{"compound": "V on Si's site with added H near the interface of nitrided SiO2 on the polar faces of 4H-SiC", "system": "3.1 Å into the 4H-SiC from interface 1, the Si face, (0001), of 4H-SiC against nitrided SiO2", "method": "TASK", "remark": "one site in one model; shallow levels aren't counted", "lowest-formation-energy charge state with the Fermi level at the valence band edge of 4H-SiC [e]": 2, "most stable charge state when E_F lies at the CBM of 4H-SiC [e]": -2}